- LaGa6Al (P4/mmm): GGA-PBEsol lowest q = 0 optical phonon frequency ν_opt (minus sign if imaginary) 35.35 cm-1, e-ph resistivity at 300 K (I ∥ ab) 14.73 μΩ-cm, phonon-limited resistivity along the c axis at 300 K 71.82 μΩ-cm, electron-phonon coupling parameter 0.711, electron mean free path at 300 K 6.092 nm
- normal spinel magnesium aluminate: r²SCAN lowest q = 0 optical phonon frequency ν_opt (minus sign if imaginary) 265.8 cm-1, average ε_∞ 2.903, directionally averaged long-wavelength refractive index 1.704, n_e − n_o 0.000; vs experiment: electronic permittivity = 2.95 (square of refractive index, labelled sodium D line), refractive index = 1.727 (spinel, single crystal, at 589 nm)